DFT results

## underdense amorphous InGaZnO$_{4}$ of density 4.75 g/cm³, O atom (neighbours Ga at 1.86 Å (which has 4 O), Zn at 2.00 Å (3 O), Zn at 2.06 Å (4 O), In at 2.32 Å (6 O)), quenched sample no. 8, free of defects, convolved with a 1 eV broadening function, energies calibrated on the observed peak of ZnO
r2SCAN with a full core hole results
remark: not checked against measurements; a learned potential made the glass
X-ray absorption cross-section σ at O K-edge peak 1 of 2: 0.86 Mb
absolute height of the 2nd of 2 peaks in the oxygen K-edge absorption spectrum: 1.23 Mb

## Ga-Zn-O in the amorphous phase (Ga:Zn at. ratio 5:1), O atom (neighbours Ga at 1.81 Å (which has 4 O), Ga at 1.89 Å (5 O), Ga at 2.03 Å (5 O); 2.26 Å from the defect) at an O vacancy (charge +2; the missing O was bonded to 3 Ga; nearest metals Ga at 2.2 Å, Ga at 2.5 Å, Ga at 2.6 Å, Ga at 3.1 Å and Zn at 3.1 Å), smeared by 1 eV, energy axis anchored to the peak position measured for ZnO
r2SCAN with a full core hole results
remark: not checked against measurements; a learned potential made the glass
X-ray absorption cross-section σ at O K-edge peak 1 of 2: 0.99 Mb
absolute height of the 2nd of 2 peaks in the oxygen K-edge absorption spectrum: 0.81 Mb

## amorphous multicomponent oxide with In, Ga and Zn cations in a mole ratio of 1:2:1, O atom (neighbours Ga at 1.80 Å (which has 4 O), Ga at 1.97 Å (5 O), Zn at 2.03 Å (4 O), Zn at 2.49 Å (5 O); 2.17 Å from the defect) at an O vacancy (charge +2; the missing O was bonded to 2 Ga and 2 Zn; nearest metals Ga at 2.1 Å, Zn at 2.2 Å, Zn at 2.5 Å, Ga at 2.6 Å and Ga at 3.4 Å), smeared by 1 eV, energy axis anchored to the peak position measured for ZnO
LAK with a full core hole on r2SCAN geometries results
remark: not checked against measurements; a learned potential made the glass
X-ray absorption cross-section σ at O K-edge peak 1 of 3: 1.01 Mb
absolute height of the 2nd of 3 peaks in the oxygen K-edge absorption spectrum: 0.79 Mb
oxygen K-edge X-ray absorption cross section at peak 3 of 3: 0.41 Mb

## In-Zn-O in the amorphous phase (In:Zn at. ratio 1:2), O atom (neighbours Zn at 2.00 Å (which has 4 O), Zn at 2.05 Å (4 O), In at 2.20 Å (6 O), In at 2.22 Å (5 O)), quenched sample no. 7, free of defects, convolved with a 1 eV broadening function, energies calibrated on the observed peak of ZnO
r2SCAN with half a core hole results
remark: not checked against measurements; a learned potential made the glass
X-ray absorption cross-section σ at O K-edge peak 1 of 3: 1.17 Mb
absolute height of the 2nd of 3 peaks in the oxygen K-edge absorption spectrum: 0.84 Mb
oxygen K-edge X-ray absorption cross section at peak 3 of 3: 0.76 Mb

## Ga-Zn-O in the amorphous phase (Ga:Zn at. ratio 1:5), O atom (neighbours Ga at 1.88 Å (which has 4 O), Zn at 1.94 Å (4 O), Zn at 2.00 Å (4 O), Zn at 2.01 Å (4 O)), quenched sample no. 7, free of defects, convolved with a 1 eV broadening function, energies calibrated on the observed peak of ZnO
r2SCAN with half a core hole results
remark: not checked against measurements; a learned potential made the glass
absorption cross-section at the only O K-edge peak: 1.53 Mb

## amorphous In-Ga-Zn oxide (In:Ga:Zn = 4:2:3), O atom (of a hydroxyl; neighbours Zn at 1.97 Å (which has 4 O), In at 2.11 Å (5 O); H at 0.967 Å; 0.97 Å from the defect) at interstitial H (charge +1; as a hydroxyl; nearest metals Zn at 2.5 Å, In at 2.6 Å, Ga at 2.6 Å, In at 3.3 Å and Ga at 3.4 Å), 1 eV broadening, energy scale calibrated to ZnO's measured peak
LAK with a full core hole on r2SCAN geometries results
remark: not checked against measurements; a learned potential made the glass; includes a lasting rearrangement of the glass
X-ray absorption cross-section σ at O K-edge peak 1 of 2: 1.25 Mb
absolute height of the 2nd of 2 peaks in the oxygen K-edge absorption spectrum: 0.55 Mb

## In-Ga-O in the amorphous phase (In:Ga at. ratio 3:1), O atom (neighbours Ga at 1.98 Å (which has 4 O), Ga at 2.08 Å (5 O), In at 2.24 Å (5 O), In at 2.29 Å (5 O); 2.19 Å from the defect) at an O vacancy (charge +2; the missing O was bonded to 2 In and 1 Ga; nearest metals In at 2.3 Å, Ga at 2.3 Å, In at 2.4 Å, Ga at 3.2 Å and In at 3.4 Å), smeared by 1 eV, energy axis anchored to the peak position measured for ZnO
r2SCAN with half a core hole results
remark: not checked against measurements; a learned potential made the glass; includes a lasting rearrangement of the glass
X-ray absorption cross-section σ at O K-edge peak 1 of 2: 1.04 Mb
absolute height of the 2nd of 2 peaks in the oxygen K-edge absorption spectrum: 0.89 Mb

## amorphous In-Ga oxide (In:Ga = 1:5), O atom (neighbours Ga at 1.84 Å (which has 4 O), Ga at 1.98 Å (3 O), In at 2.22 Å (6 O); 3.14 Å from the defect) at an O vacancy (charge 0; the missing O was bonded to 1 In and 2 Ga; nearest metals In at 1.8 Å, Ga at 1.8 Å, Ga at 3.0 Å, Ga at 3.1 Å and Ga at 3.5 Å), 1 eV broadening, energy scale calibrated to ZnO's measured peak
r2SCAN with half a core hole results
remark: not checked against measurements; a learned potential made the glass
X-ray absorption cross-section σ at O K-edge peak 1 of 3: 1.20 Mb
absolute height of the 2nd of 3 peaks in the oxygen K-edge absorption spectrum: 0.95 Mb
oxygen K-edge X-ray absorption cross section at peak 3 of 3: 0.52 Mb

## Ga-Zn-O in the amorphous phase (Ga:Zn at. ratio 1:1), O atom (neighbours Ga at 1.85 Å (which has 4 O), Ga at 1.91 Å (4 O), Zn at 2.11 Å (4 O); 1.55 Å from the defect) at an O vacancy (charge +2; the missing O was bonded to 2 Ga and 2 Zn; nearest metals Ga at 1.8 Å, Ga at 2.0 Å, Zn at 2.1 Å, Zn at 2.6 Å and Zn at 3.4 Å), smeared by 1 eV, energy axis anchored to the peak position measured for ZnO
r2SCAN with half a core hole results
remark: not checked against measurements; a learned potential made the glass
X-ray absorption cross-section σ at O K-edge peak 1 of 3: 1.27 Mb
absolute height of the 2nd of 3 peaks in the oxygen K-edge absorption spectrum: 0.65 Mb
oxygen K-edge X-ray absorption cross section at peak 3 of 3: 0.43 Mb

## amorphous multicomponent oxide with In, Ga and Zn cations in a mole ratio of 10:1:1, O atom (neighbours Zn at 1.88 Å (which has 3 O), In at 2.18 Å (5 O), In at 2.29 Å (6 O), In at 2.36 Å (6 O); 2.85 Å from the defect) at an O vacancy (charge +2; the missing O was bonded to 2 In and 1 Zn; nearest metals In at 2.4 Å, Zn at 2.5 Å, In at 2.6 Å, In at 3.3 Å and In at 3.6 Å), smeared by 1 eV, energy axis anchored to the peak position measured for ZnO
LAK with a full core hole on r2SCAN geometries results
remark: not checked against measurements; a learned potential made the glass; the structure isn't a minimum in HSE06; includes a lasting rearrangement of the glass
X-ray absorption cross-section σ at O K-edge peak 1 of 2: 0.82 Mb
absolute height of the 2nd of 2 peaks in the oxygen K-edge absorption spectrum: 0.85 Mb

## amorphous multicomponent oxide with In, Ga and Zn cations in a mole ratio of 2:1:2, O atom (neighbours Ga at 1.88 Å (which has 5 O), Zn at 2.04 Å (4 O), In at 2.18 Å (4 O), In at 2.25 Å (6 O); 2.43 Å from the defect) at an O vacancy (charge +2; the missing O was bonded to 2 In and 1 Zn; nearest metals In at 1.7 Å, In at 2.4 Å, Zn at 2.8 Å, Ga at 3.1 Å and Zn at 3.5 Å), smeared by 1 eV, energy axis anchored to the peak position measured for ZnO
r2SCAN with half a core hole results
remark: not checked against measurements; a learned potential made the glass
X-ray absorption cross-section σ at O K-edge peak 1 of 2: 1.18 Mb
absolute height of the 2nd of 2 peaks in the oxygen K-edge absorption spectrum: 1.38 Mb

## In-Zn-O in the amorphous phase (In:Zn at. ratio 5:1), O atom (neighbours In at 2.18 Å (which has 6 O), In at 2.18 Å (6 O), In at 2.39 Å (6 O), In at 2.50 Å (6 O)), quenched sample no. 2, free of defects, convolved with a 1 eV broadening function, energies calibrated on the observed peak of ZnO
r2SCAN with half a core hole results
remark: not checked against measurements; a learned potential made the glass
X-ray absorption cross-section σ at O K-edge peak 1 of 3: 1.20 Mb
absolute height of the 2nd of 3 peaks in the oxygen K-edge absorption spectrum: 0.87 Mb
oxygen K-edge X-ray absorption cross section at peak 3 of 3: 0.94 Mb

## amorphous multicomponent oxide with In, Ga and Zn cations in a mole ratio of 2:3:1, O atom (neighbours Ga at 1.80 Å (which has 5 O), In at 2.03 Å (6 O), In at 2.11 Å (6 O); 3.92 Å from the defect) at an O vacancy (charge 0; the missing O was bonded to 1 In, 1 Ga and 2 Zn; nearest metals Ga at 1.3 Å, Zn at 1.8 Å, Zn at 1.9 Å, In at 2.4 Å and In at 3.3 Å), smeared by 1 eV, energy axis anchored to the peak position measured for ZnO
r2SCAN with a full core hole results
remark: not checked against measurements; a learned potential made the glass
X-ray absorption cross-section σ at O K-edge peak 1 of 3: 0.60 Mb
absolute height of the 2nd of 3 peaks in the oxygen K-edge absorption spectrum: 1.11 Mb
oxygen K-edge X-ray absorption cross section at peak 3 of 3: 0.36 Mb

## amorphous Ga-Zn oxide (Ga:Zn = 2:1), O atom (neighbours Zn at 1.86 Å (which has 3 O), Ga at 1.90 Å (4 O), Ga at 1.90 Å (4 O); 3.92 Å from the defect) at an O vacancy (charge +2; the missing O was bonded to 2 Ga and 1 Zn; nearest metals Ga at 2.0 Å, Ga at 2.3 Å, Zn at 2.5 Å, Ga at 3.1 Å and Ga at 3.4 Å), 1 eV broadening, energy scale calibrated to ZnO's measured peak
r2SCAN with half a core hole results
remark: not checked against measurements; a learned potential made the glass; includes a lasting rearrangement of the glass
absorption cross-section at the only O K-edge peak: 1.19 Mb

## In-Ga-O in the amorphous phase (In:Ga at. ratio 1:2), O atom (neighbours Ga at 1.84 Å (which has 4 O), Ga at 1.88 Å (5 O), In at 2.23 Å (6 O)), no defects, quench no. 4, restructured to lower energy, spectral broadening 1 eV, energy calibration based on the experimental peak position of ZnO
r2SCAN with half a core hole results
remark: not checked against measurements; a learned potential made the glass
X-ray absorption cross-section σ at O K-edge peak 1 of 4: 0.89 Mb
absolute height of the 2nd of 4 peaks in the oxygen K-edge absorption spectrum: 0.90 Mb
oxygen K-edge X-ray absorption cross section at peak 3 of 4: 1.35 Mb
oxygen K-edge X-ray absorption cross section at peak 4 of 4: 0.44 Mb

## In-Zn-O in the amorphous phase (In:Zn at. ratio 2:1), O atom (neighbours In at 2.09 Å (which has 4 O), In at 2.17 Å (6 O), In at 2.24 Å (6 O), In at 2.31 Å (6 O)), quenched sample no. 1, free of defects, convolved with a 1 eV broadening function, energies calibrated on the observed peak of ZnO
LAK with a full core hole on r2SCAN geometries results
remark: not checked against measurements; a learned potential made the glass
X-ray absorption cross-section σ at O K-edge peak 1 of 2: 0.91 Mb
absolute height of the 2nd of 2 peaks in the oxygen K-edge absorption spectrum: 0.86 Mb